First-principles data

[HSE06] Br₆GePbRb₂ in R3̄, at 3 gigapascals: calculated bandgap = 1.7 eV